Simulation summary

1. Y2MgSi2 (P4/mbm): r²SCAN avg. Im ε<sub>inter</sub> for λ from 800 to 2500 nm 17
2. Ba4Zn (Pm-3m): r²SCAN magnetic moment on the zinc atom 0.21 μ_B
3. monoclinic NpI<sub>2</sub>Br<sub>2</sub> (P2/m, monoclinic): r2SCAN+rVV10 mean energy of the filled bromine 4p states measured from the valence band edge -2.76 eV
4. monoclinic LaSe<sub>2</sub>F (C2/m, monoclinic): r2SCAN shifted to the HSE06 gap long-wavelength index of refraction 2.57, electronic part of the relative permittivity (ε<sub>el</sub>) 6.62, n at 589 nm 2.89, Δn(λ → ∞) 0.444, birefringence (λ = 589 nm) 0.747, direct absorption edge (α = 1 μm⁻¹) 1.99 eV
5. Bi2S2BrCl (Pmm2): r2SCAN+rVV10 calculated minimum direct band gap with spin-orbit coupling 1.40 eV
6. monoclinic HfTl<sub>2</sub>Br<sub>2</sub>Cl<sub>4</sub> (C2/m, monoclinic): r2SCAN+rVV10 calculated E<sub>g</sub> 3.8 eV
7. ZrTi5Pd6 (Cmmm): r²SCAN average volume per atom 16 Å3/atom
8. monoclinic Ba<sub>6</sub>P<sub>3</sub>ICl<sub>2</sub> (C2/m, monoclinic): r2SCAN+rVV10 Cl NQCC (absolute value) 1.15 MHz, frequency of the uppermost Cl NQR line 0.596 MHz
9. monoclinic Zn<sub>3</sub>Na<sub>2</sub>GeP<sub>4</sub> (Cm, monoclinic): r²SCAN calculated E<sub>g</sub> 0.0 eV
10. cubic FeSi<sub>64</sub> (P-43m, cubic): r²SCAN calculated E<sub>g</sub> 0.5 eV
11. Li2ZnBr4 (Pnma): r²SCAN modulus of rigidity 11.0 GPa, E 28.1 GPa, transverse contraction ratio 0.28, density ρ 3.82 g/cc, bulk modulus of elasticity 20.6 GPa, universal anisotropy index (5G_V/G<sub>R</sub> + K<sub>V</sub>/K<sub>R</sub> − 6) 0.40
12. ReClF3 (P-1): r2SCAN+rVV10 magnetic moment 0.0 Bohr magnetons per atom